DFT results

1. KLiPtSe3 [C2/m]: PBE volume per atom 27 A^3/atom
2. ThSbN [P4/nmm]: r2SCAN volume per atom 24 A^3/atom
3. Rb2NaAu3Bi2 [P2/m]: r2SCAN+rVV10 volume per atom 30 A^3/atom
4. Zr4NbGa3 [I4/mcm]: PBE volume per atom 19 A^3/atom
5. BaLa2S4 [Pnma]: HSE06 volume per atom 28 A^3/atom
6. S2O7I3Cl3 [P1]: r2SCAN+D4 volume per atom 24 A^3/atom
7. BiTe2O5Br [P4/mmm]: r2SCAN+rVV10 volume per atom 15 A^3/atom
8. LaNiZn [P-62m]: r2SCAN volume per atom 20 A^3/atom
9. Cs13Fe2O5 [P321]: r2SCAN volume per atom 68 A^3/atom
10. NaCa3VN4 [P-1]: PBE volume per atom 15 A^3/atom
11. KRa2IO6 [C2/m]: r2SCAN volume per atom 17 A^3/atom
12. CaYReH6 [F-43m]: r2SCAN volume per atom 10 A^3/atom
13. KLiFe2O4 [Pc]: r2SCAN volume per atom 14 A^3/atom
14. cubic BaPtAs: r2SCAN+rVV10 volume per atom 25 A^3/atom
15. V2Cl5F [Fdd2]: r2SCAN+U volume per atom 23 A^3/atom
16. Cs5Rb3Sn4Cl16 [Pmc2_1]: r2SCAN+rVV10 volume per atom 37 A^3/atom